First-principles data

crystal & case & functional & remark & γ$_{surf}$ [J m⁻²] \\
\hline
tetragonal hafnia(100) slab & film thickness 7.2 Å & PBE+rVV10L & doubtful: it includes the strain energy of another functional's geometry & 1.3 \\